DFT results

## zinc-blende InP (F-43m), (110) surface, 16.7 Å film
DFT (LDA) results
remark: doubtful: it includes the strain energy of another functional's geometry
surface energy: 0.82 J/m2
experimental value: surface energy = 0.86 J/m² ((110) face, fracture surface energy)